Calculated properties

Formula  Space group  experiment  Functional  Result
α-BiB₃O₆  -  -  HSE  calculated least direct gap 5.85 eV
Mg1 Te2 Y2  P4/nmm, no. 129  -  GGA-PBEsol  volume 26.6 Å³/atom
Al2 Mg1 Pd2  P3̄m1, no. 164  -  r²SCAN, for the best-conducting or the mean polarisation  energy of the lowest plasmon for the best-conducting or the mean polarisation 15.78 eV
thorutite (ThTi₂O₆)  -  density = 6 g/cm³ (β, brannerite, single crystal, directly measured)  r²SCAN+rVV10  density 6.12 g/cm³; energy above competing phases 10 meV/atom; cohesive energy 7.36 eV/atom